- LaCo12B6 [R-3m]: r²SCAN calculated energy gap 0.00 eV